DFT results

alpha-aluminium oxide (R-3c, #167), gallium-gallium pair (Ga_{Al}–Ga_{Al}), charge -1, spin 1/2, about C1 symmetry, nucleus: O with 3 Al at 1.81 to 1.92 Å and 1 Ga at 1.98 Å, 1.98 Å from the atom with the most spin by r2SCAN on HSE06 geometries (remark: this charge is never the stable one) => e²qQ/h for ¹⁷O 1.85 MHz, spin-up minus spin-down electron count in the atom's Voronoi cell 0.099 electrons
HfO2 (Pca21), Ta on Hf's site, charge -2, spin 1/2, about C1 symmetry, nucleus: O with 1 Ta at 2.06 Å and 2 Hf at 2.12 to 2.13 Å, 2.06 Å from the atom with the most spin by r2SCAN on HSE06 geometries (remark: this charge is never the stable one; the electron may be partly the host's own) => e²qQ/h for ¹⁷O 2.21 MHz, spin-up minus spin-down electron count in the atom's Voronoi cell 0.041 electrons
ordered Hf₀.₅Zr₀.₅O₂ (Pc, #7), cobalt on the hafnium site (Co_{Hf}), polar orthorhombic phase, Hf and Zr in alternate (001) planes, charge 0, spin 5/2, about C1 symmetry, nucleus: O with 1 Hf at 2.02 Å, 1 Co at 2.09 Å and 1 Zr at 2.12 Å, 2.09 Å from the atom with the most spin by r2SCAN on HSE06 geometries (remark: a lower, rearranged state exists) => e²qQ/h for ¹⁷O -2.52 MHz, spin-up minus spin-down electron count in the atom's Voronoi cell 0.148 electrons
m-zirconium oxide, vacancy-yttrium pair (V_{O}–Y_{Zr}), charge 0, spin 1/2, on the O site with 3 Zr at a mean 2.09 Å, about C1 symmetry, nucleus: O with 2 Zr at 2.03 to 2.07 Å and 1 Y at 2.24 Å, 3.67 Å from the atom with the most spin by r2SCAN on HSE06 geometries => e²qQ/h for ¹⁷O 1.32 MHz, spin-up minus spin-down electron count in the atom's Voronoi cell 0.028 electrons